Calculated properties

formula & system & method & remark & result \\
\hline
gas-phase reaction [Ti(NH2)4]2 → 2 Ti(NH2)4 & - & a collision-limit estimate on ωB97M-V//PBE0-D3(BJ) & not checked against measurements; unsure, as CCSD(T) disagrees; at the collision or kT/h limit & log₁₀ of the upper-bound high-pressure-limit rate coefficient in s⁻¹ at 400 °C 13.1 \\
amorphous GaZnO_x (Ga/Zn = 2/1) & O atom (bonded to 3 Ga; 3.75 Å from the defect) at interstitial H (charge +1; as a hydroxyl; nearest metals Zn at 2.2 Å, Zn at 2.4 Å, Zn at 2.5 Å, Ga at 2.7 Å and Zn at 2.9 Å) & LAK on r²SCAN geometries & such values missed their lab check; a learned potential made the glass & NQCC C_Q for ¹⁷O 5.19 MHz \\